DFT results

Hf6CoBi2 [P-62m] (at the r2SCAN equilibrium geometry) was studied in DFT-r2SCAN, where its product ρλ of resistivity and mean free path (constant mean free path, along a) equals 65.4 ×10⁻¹⁶ Ω m², its product ρλ of resistivity and mean free path (constant mean free path, along c) equals 7.52 ×10⁻¹⁶ Ω m² and its product ρλ of resistivity and mean free path (constant mean free path, from the conductivity's mean over directions) equals 18.3 ×10⁻¹⁶ Ω m².
Within rev-vdW-DF2 with HSE06 band edges, a Pt atom occupying a Ga lattice site (Pt_Ga) in hexagonal gallium(III) nitride (Δμ_i = 0 for all elements, relative to the elemental phases) (remark: not checked against measurements) is found to have a formation energy with Fermi level in mid gap of 5.68 eV and a most stable charge with Fermi level in mid gap of 0.00 e.
Within r²SCAN+rVV10, Ga-doped m-Hf0.5Zr0.5O2 (P21/c), 18.8 cat% Ga, with 4.69% compensating O vacancies (σ = 0, single SQS configuration, Hf13Zr13Ga6O61) is found to have an effective coordination number of Ga of 4.7, a mean bond length of Ga of 1.943 Å, an effective coordination number of Hf of 6.3, a mean bond length of Hf of 2.105 Å, an effective coordination number of Zr of 6.5 and a mean bond length of Zr of 2.133 Å.
Within HSE06 on r²SCAN+rVV10 geometries, monoclinic (P21/c) HfO2 with Sn on 6.25% of the cation sites (stress-free, one quasi-random Hf30Sn2O64 cell) (remark: not checked against measurements) is found to have a highest filled level relative to the polar Pca21 phase's (aligned at the anions) of 0.06 eV and a lowest empty level relative to the polar Pca21 phase's (aligned at the anions) of -0.16 eV.
the isolated neutral O–La diatomic system (lowest electronic state found, head-on collision, vs. center-of-mass energy) was studied in scalar-relativistic Hartree-Fock (remark: not checked against measurements; the basis may hold a barely bound electron too tightly), where its distance of closest approach (at 3000 eV) equals 0.3129 Å.
An ordered monolayer of the carboxylic acid C9H18O2 (R-COOH → RCOO* + ½ H2, R = octyl) on adsorbate-free Ru(0001) surface (4.54 molecules/nm², 2 per cell) was studied in rev-vdW-DF2, where its number of gauche bonds in the tails equals 0 per cell, its mean number of bonds to the surface equals 2 per molecule and its mean bond length from the molecule's O to the surface's Ru equals 2.09 Å.
Within DD-PBE0 on HSE06 geometries, the vacancy-Si pair (V_N–Si_N) in beta-silicon nitride (charge -1, spin 1/2, on the N site with 3 Si at a mean 1.74 Å and the N site with 3 Si at a mean 1.74 Å, about C1 symmetry, nucleus: N with 3 Si at 1.72 to 1.77 Å, 1.77 Å from the atom with the most spin) (remark: this charge is never the stable one) is found to have an isotropic ¹⁴N hyperfine coupling a of 18.1 MHz, an axial ¹⁴N hyperfine coupling b (A∥ = a + 2b) of 3.24 MHz, a quadrupole coupling eQVzz/h of ¹⁴N of -2.19 MHz and a net spin on the atom (in its Voronoi cell) of 0.067 electrons.
Within r²SCAN+rVV10, a bilayer of GaSe-type In2SSe (S-In-In-Se from the bottom) on InSe with its upper layer shifted 1/6 of the cell's long diagonal from AbbA AbbA stacking (sites lettered from the bottom, anions in capitals, strained to a common lattice, AbbA BccB is at 1/3) (remark: not checked against measurements) is found to have an energy relative to AbbA BccB stacking of 57.89 meV per unit cell, an interlayer spacing between the facing atomic planes of 3.500 Å and an electrostatic potential step (vacuum above minus below) of 174.5 mV.
Within optB86b-vdW, AbC AcB-stacked antiparallel bilayer PtS2 (stacking sequence read from the bottom up, capital letters denote anions) (remark: not checked against measurements) is found to have a valence band maximum relative to the vacuum above of -5.934 eV and a conduction band minimum relative to the vacuum above of -4.870 eV.
Within transition-state theory on ωB97M-V//r²SCAN+rVV10, the reaction [C2H2N3]* + Ru(tmm)(CO)3 → [C2H2N3]Ru(tmm)(CO)2* + CO (Ru(tmm)(CO)3 = tricarbonyl(trimethylenemethane)ruthenium) at a full inhibitor layer of 1,2,4-triazole (bound by triazole + OH* → C2H2N3* + H2O; 3.4 per nm²) on amorphous SiO2 with 4.1×10¹⁴ OH/cm² (at a gas pressure of 10 Pa, in a 1.45 nm² simulation cell) (remark: not checked against measurements; an unconfirmed saddle; one patch of a glass that a learned potential made; the slab has a lower form; with estimated vibrations) is found to have a Arrhenius activation energy of the reaction from the adsorbed state (250 °C) of 1.75 eV, a log10 of the rate constant of the reaction from the adsorbed state in s⁻¹ (250 °C) of -5.0, a log10 of the reverse rate constant in s⁻¹ (250 °C) of 2.5 and a log10 of the reaction probability per collision (250 °C) of -17.4.
Within HSE06 on r²SCAN geometries, an In atom (bonded to 6 O at 2.12 to 2.31 Å) in amorphous In-Zn oxide (In:Zn = 5:1) (defect-free, quenched sample 2) (remark: such values missed their lab check, which had only other elements; a learned potential made the glass) is found to have a quadrupole coupling C_Q of ¹¹⁵In of -100 MHz.
the isolated neutral Mg–Sn diatomic system (lowest electronic state found, head-on collision, vs. center-of-mass energy) was studied in scalar-relativistic PBE0 (remark: not checked against measurements), where its distance of closest approach (at 1 eV) equals 2.093 Å, its distance of closest approach (at 3 eV) equals 1.916 Å, its distance of closest approach (at 10 eV) equals 1.621 Å, its distance of closest approach (at 30 eV) equals 1.310 Å, its distance of closest approach (at 100 eV) equals 1.010 Å and its distance of closest approach (at 300 eV) equals 0.770 Å.
Within RPBE//r²SCAN+rVV10, the etch step H2O2(g) → H2O (near the surface, with no covalent bond to it) + O (on its neighbour Si and the site's own Si), with the surface's Si-Si (the named bond) parted (the first reaction of H2O2 near the Si-Si back bond of (*Si)3SiF) on H-terminated Si(111) with one H per top-layer Si atom (1.15 nm² slab cell) (remark: r2SCAN+rVV10 missed its lab check on barriers; another bond may react more easily) is found to have an activation barrier (from the adsorbed state) of 0.85 eV, a transition-state energy (relative to the separated reactants) of 0.95 eV, a reverse barrier of 4.85 eV and an overall barrier (largest rise from any state to a later one) of 0.95 eV.
Within ωB97M-V//ωB97X-D3(BJ), the gas-phase dissociative electron attachment e⁻ + IrCp(SMe2) → Ir(SMe2)⁻ + Cp (remark: not checked against measurements; a ground state's spin is unsure) is found to have a thermochemical threshold energy at 0 K of 3.12 eV.
Within rev-vdW-DF2, Ti(CH3C(CH2)CH3)(N(CH3)2)2Cl adsorbed on Al-terminated γ-TiAl(110) (remark: this method missed its lab check; some starts fell apart, so it may be short-lived) is found to have a formation energy (against Ti(s), CH4(g), NH3(g), HCl(g) and H2(g)) of 2.56 eV.
Within RPBE-D3//r²SCAN+rVV10, HCl on AlN(10-10) with full OH coverage of the top Al atoms and full H coverage of the top N atoms (one per atom) (coverage 1.08 per nm², reacted: split into Cl (unbound) and H (on O), 1 Cl-H bond opened) (remark: not checked against measurements; the surface is metastable, as it has a lower form) is found to have a reactive adsorption energy from the gas (negative if exothermic) of -0.61 eV.
t-phase HfO2 (P42/nmc) with 25 cation % Zr filled layer by layer into adjacent cation planes stacked along [100] of the polar phase (Hf24Zr8O64 supercell, cell shape and volume relaxed to zero stress) was studied in DFT-HSE06, where its computed band gap (counting any defect levels) equals 6.07 eV.
An interstitial P atom (P_i) in ordered Ga0.125Al0.875N [Cm] (atomically ordered alloy) was studied in DFT-HSE06 (remark: this charge state isn't settled), where its distance from the P atom to its nearest neighbour, N (charge +5) equals 1.65 Å, its distance from the P atom to its nearest neighbour, N (charge +3) equals 1.72 Å, its distance from the P atom to its nearest neighbour, N (charge 0) equals 1.62 Å and its distance from the P atom to its nearest neighbour, N (charge -1) equals 1.70 Å.
Within r²SCAN+rVV10//rev-vdW-DF2, CH2OH(ads) → CH2(ads) + OH(ads) on RhSi(011) with Si termination, MnP structure type, axes b < a < c (remark: the same calculation in rev-vdW-DF2 missed its lab check) is found to have an activation barrier from the adsorbed reactant of 0.39 eV.
Within rev-vdW-DF2, Zn_Sn in free-standing monolayer 1T-SnS2 (remark: a further charge may be stable) is found to have a most stable charge with Fermi level in mid gap of 0.00 e.
Within LAK on r²SCAN geometries, an O atom (bonded to 1 In, 1 Ga and 1 Zn; 1.73 Å from the defect) at an O vacancy holding two H (charge +2; as one H on metal and a hydroxyl; the missing O was bonded to 3 In and 1 Ga; nearest metals Ga at 1.8 Å, In at 2.3 Å, In at 2.5 Å, In at 2.5 Å and Ga at 3.6 Å) in amorphous In-Ga-Zn-O (In:Ga:Zn = 2:1:2) (remark: such values missed their lab check; a learned potential made the glass) is found to have a quadrupole coupling C_Q of ¹⁷O of 2.81 MHz.
ZrCp(NMe2)3 adsorbed on bare Ti(0001) (0.84 intact molecules per nm²) was studied in r²SCAN+rVV10 (remark: the slab's magnetism is unchecked; the slab's magnetism is probably much exaggerated; at best metastable, as a reacted form is lower in r2SCAN+rVV10), where its deformation energy of the surface equals 0.56 eV, its deformation energy of the adsorbate equals 4.25 eV, its interaction energy of the deformed adsorbate and surface equals -7.99 eV and its nonlocal dispersion term of the adsorption energy equals -0.92 eV.
Within r²SCAN + harmonic transition-state theory, F hopping between interstitial positions in TiSi2 (titanium disilicide) [Fddd] (axes a, b, c in order of increasing length, parallel to [100], the fastest direction, 1 bar F2 atmosphere, hypothetical dilute solution without compound formation) (remark: not checked against measurements) is found to have a log10 of the permeability in atoms/(m s) (100 °C) of 15.4, a log10 of the permeability in atoms/(m s) (400 °C) of 16.5 and a log10 of the permeability in atoms/(m s) (800 °C) of 17.1.
Within PBEsol (partly with r²SCAN force constants) + T-matrix and Boltzmann transport, Al on In's site in bixbyite In2O3 [Ia-3] (S6-symmetric In site, neutral) (remark: the same calculation in r2SCAN missed its lab check) is found to have a threshold defect concentration (lowering the lattice thermal conductivity at 300 K by 10%) of 1.9e+20 cm⁻³.
Within optB86b-vdW on r²SCAN geometries, Co diffusion via vacancies in W (tungsten) [Pm-3n] (substitutional on the W site, paired with V_W) is found to have a magnetic moment of Co (in the lowest state) of 0.0 μB.
atomic Cl adsorbed on Ni/Si-terminated NiSi(111) precovered with 1.9 (Cp) per nm² (slab cell with a surface area of 1.54 nm²) was studied in rev-vdW-DF2 (remark: this method missed its lab check on clean surfaces; the clean surface's cell may differ in width), where its change in adsorption energy from the clean surface (positive if weaker) equals -0.13 eV.
Reacted PCl3 (split into Cl2P (on O) and HCl (with H from the slab, with no bond to the surface)) on a-Al2O3 with OH coverage of 7.2 nm⁻² (coverage = 0.90/nm2) was studied in r²SCAN on r²SCAN+rVV10 geometries (remark: one small patch, and a learned potential made the glass; the surface is metastable, as it has a lower form; other products may be lower), where its shift of the vacuum level by the adsorbate (relative to the adsorbate-free surface) equals 0.29 eV.
a single W adatom on a 1-ML pseudomorphic Nb overlayer on Mo(110) was studied in r²SCAN+rVV10 (remark: not checked against measurements; the added element's arrangement is assumed), where its hopping diffusion barrier in the easiest direction equals 0.401 eV.
Within DFT-r2SCAN, an In atom (neighbours O at 2.04, 2.09, 2.10, 2.19 and 2.28 Å; nearest metal Ga at 3.10 Å; 5.02 Å from the defect) at an O vacancy holding one H (charge 0; as H on metal; the missing O was bonded to 3 Ga; nearest metals Ga at 1.8 Å, Ga at 1.8 Å, Ga at 2.0 Å, Ga at 3.5 Å and Zn at 3.5 Å) in amorphous In-Ga-Zn-O (In:Ga:Zn = 1:3:2) (remark: not checked against measurements; a learned potential made the glass; it may ionize in a larger cell; this method's Ga and In couplings were 30 to 70% too small in two measured radicals; the isotropic part lacks core polarization; this form is never the stable one in HSE06) is found to have an isotropic ¹¹⁵In hyperfine coupling of 221 MHz, a principal ¹¹⁵In hyperfine value (smallest in size) of 217 MHz, a principal ¹¹⁵In hyperfine value (middle in size) of 218 MHz and a principal ¹¹⁵In hyperfine value (largest in size) of 228 MHz.
Within a collision-limit estimate on ωB97M(2)//PBE0-D3(BJ), the gas-phase reaction CrCl → Cr + Cl (remark: not checked against measurements) is found to have a log10 of an upper bound on the high-pressure rate constant in s⁻¹ (200 °C) of -27.5, a log10 of an upper bound on the high-pressure rate constant in s⁻¹ (300 °C) of -20.2 and a log10 of an upper bound on the high-pressure rate constant in s⁻¹ (400 °C) of -15.0.
an antiparallel bilayer of WS2 on MoS2 midway between AbA BaB and AbA CbC stacking (stacking notation starts at the bottom, capitals mark anions, common in-plane lattice imposed on the layers) was studied in r²SCAN+rVV10 (remark: not checked against measurements), where its energy relative to AbA BaB stacking equals 19.93 meV per unit cell, its interlayer spacing between the facing atomic planes equals 3.252 Å and its electrostatic potential step (vacuum above minus below) equals 27.1 mV.
Within LC-ωPBE-D3(BJ)/SMD//B3LYP-D4, the hydrolytic cleavage in water of the germanium–hydrogen bond of germanium modeled as a GeH(GeH3)2–H cluster (2 additional explicit water molecules, pure water, direct pathway without an adduct) (remark: this method missed its lab check) is found to have a Gibbs energy of the reactant complex relative to the separated reactants (25 °C) of 18.6 kJ/mol, a Gibbs energy of the transition state relative to the separated reactants (Ge-O forms, Ge-H breaks and H transfer, 25 °C) of 217.1 kJ/mol and a Gibbs energy of the product complex relative to the separated reactants (25 °C) of 29.7 kJ/mol.